Computed values

[r2SCAN with semicore states] amorphous form of InGaZnO₄, O atom (bonded to 1 In, 1 Ga and 2 Zn at 1.85 to 2.24 Å), quenched sample no. 2, free of defects (remark: such values missed their lab check; a learned potential made the glass; the sign means little, as η is near 1): quadrupole coupling C_Q of ¹⁷O = -2.72 MHz